| crystal | symmetry | system | theory | remark | result |
|---|---|---|---|---|---|
| monoclinic CsCr$_5$S$_8$ | C2/m | S-site Se (site 1 of 4), on 1 of 16 sublattice sites | DFT-LDA | not the ground state | computed largest energy gap near the Fermi level 0.216 eV; computed energy separation between the highest filled and lowest empty states 0.216 eV |
| orthorhombic CoGeTe | Pbca | neutral Te on the Co site, 24-atom simulation cell | DFT-LDA | doubtful | M$_{tot}$ per cell 0.000 Bohr magnetons; largest atomic spin magnetic moment 0.000 Bohr magnetons |
| tetragonal PdNiCu$_4$ (1 1 0) | P4/mmm | 9.4 Å thick film | r2SCAN meta-GGA | doubtful | electronic density of states near the Fermi level (within about 0.2 eV) 0.449 states/eV per atom |
| orthorhombic La$_5$Si$_3$O | Fmmm | O-site F, on 1 of 4 sublattice sites | SevenNet-0 (machine-learned potential) | - | substitutional energy 0.37 eV |
| ZnIn2Se4 | I41/amd | Ga substituting for Zn, 1 in 4 | r2SCAN meta-GGA | - | substitutional energy 0.84 eV |
| tetragonal Y$_4$Ag$_3$Zn (1 1 0) | P4/mmm | 5.0 Å thick film | HSE06 hybrid DFT | doubtful: it includes the strain energy of another functional's geometry | surface energy per unit area 1.09 J/m² |
| rhombohedral KPF$_6$ (11-20) | R-3 | 3.7 Å thick film | r2SCAN+D3(BJ)-ATM | - | ionization potential 9.45 eV |
| tetragonal RhHg$_2$ | P4/mmm | neutral Hg on the Rh site, 24-atom simulation cell | DFT-LDA | - | electronic density of states near the Fermi level (within about 0.4 eV) 0.390 states/eV per atom |